Q: What does HISS+SOC give for the (100) surface of ScBiS3 (P21/m) (12.2 Å film)?
A: The ionization potential is 7.7 eV.

Task: estimate the r²SCAN50 result for ordered In₀.₃₇₅Ga₀.₅Al₀.₁₂₅N (P3m1).
Answer: computed maximum bandgap in the neighbourhood of the Fermi energy 4.009 eV and computed electronic gap between occupied and empty levels 4.009 eV

Task: estimate the DFT-r2SCAN result for a Ge atom occupying an As lattice site in ScAsTe (P4/nmm) (1 out of 8) (remark: doubtful).
Answer: substitution energy 0.5 eV

Task: estimate the DFT-HSE06 result for a neutral Ba vacancy in Ba2AgO6I (R-3) (40-atom cell) (remark: doubtful: the moment doesn't fit the electron count, so bands are partly filled on this k-mesh).
Answer: computed maximum bandgap in the neighbourhood of the Fermi energy 1.567 eV, computed electronic gap between occupied and empty levels 0.000 eV, total magnetization of the cell 0.750 Bohr magnetons and largest on-site spin moment 0.201 Bohr magnetons

Task: estimate the mBEEF result for the (001) surface of MgB2C2 (Pnnm) (9.7 Å film).
Answer: ionization potential 5.4 eV

Task: estimate the r²SCAN+SOC result for a neutral Mo vacancy in NbMoNi2Al4 (P-4m2) (32-atom cell).
Answer: mean density of states in a window of roughly ±0.4 eV centred on EF 0.783 states/eV per atom

Task: estimate the DFT-r2SCAN result for the (010) surface of BaLa5Sb6 (C2/m) (6.9 Å film).
Answer: work function 3.8 eV

Q: What does DFT-PBEsol give for ordered Ga₀.₄Al₀.₆P₀.₂As₀.₈ (Imm2)?
A: The V/N is 22 Å³ per atom.